DFT results

Formula & Case & Theory & Remark & A(¹⁹⁷Au) principal value (smallest in magnitude) [MHz] & A(¹⁹⁷Au) principal value (second largest in magnitude) [MHz] & A(¹⁹⁷Au) principal value (largest in magnitude) [MHz] & Core-polarization term of ¹⁹⁷Au A$_{iso}$ [MHz] \\
\hline
wurtzite aluminum nitride & Au incorporated on the Al sublattice (AuAl), charge 0, spin 1, about C1 symmetry, nucleus: Au with 4 N at 2.11 to 2.18 Å, part of the defect and with the most spin & HSE06 & transition-metal guests' couplings missed their lab check; the orbital term is left out, and may be large & -94.1 & -102 & -116 & -45.5 \\